First-principles data

ZnO, Se_O, zero net charge by hybrid DFT (HSE06) -> distance from Se to Zn (the 3 nearest Zn) 2.31 Å, stretching force constant between Se and Zn (the 3 nearest Zn) 8.0 eV/Å², distance from Se to Zn (the 4th nearest Zn) 2.35 Å, stretching force constant between Se and Zn (the 4th nearest Zn) 6.6 eV/Å²